Computed values

HSE06 run on magnesium metaborate (space group Cccm) (remark: without LO-TO splitting) finished: maximum zone-center phonon frequency (no LO-TO splitting) = 1292 1/cm
PET-OMAD-S (machine-learned potential) run on chalcopyrite ZnSiP2 (space group I-42d), +1% biaxial strain in the (100) plane finished: elastic strain energy = 1.710 meV/atom, mean in-plane normal stress in the tension-positive convention = 1.412 GPa
r2SCAN run on Ca2FeO3 (space group P-3m1) finished: volume per atom = 12.3 Å³/atom
r2SCAN+SOC run on LaIrP (space group I4_1md) finished: volume per atom = 20.6 Å³/atom
HSEsol run on Rb2NaAsCl6 (space group Fm-3m) finished: calculated band gap = 3.89 eV
r2SCAN+D3(BJ)-ATM run on ScVO2Br2 (space group Pmm2) finished: volume per atom = 19.2 Å³/atom
EAM (force field) run on Ti2FeAl3 (space group R-3m) (remark: doubtful: it relaxed to a cell whose proportions differ from the given one's by over 8%) finished: volume per atom = 15.9 Å³/atom
PBEsol run on Sb3Te2 (space group R-3m) finished: volume per atom = 30.3 Å³/atom
LDA run on Y2TeSe (space group R3m), uniaxial strain ε = +0.75% along [11-20] (remark: doubtful) finished: mean magnitude of the group velocity on the Fermi surface = 2.820 10⁵ m/s
SevenNet-l3i5 (machine-learned potential) run on Al3InO4 (space group Amm2) finished: ΔHf = -2.05 eV/atom
PBEsol run on Ag3VTe4 (space group P-43m) (remark: doubtful) finished: electron effective mass = 2.78 m₀
vdW-DF3-opt1 run on CZTSe (space group I-42m) (remark: doubtful: it includes the strain energy of another functional's geometry) finished: ΔHf = -0.35 eV/atom [measured: Cu2ZnSnSe4 (I-4): formation enthalpy = -391.91 kJ/mol (298 K, calorimetry from elements)]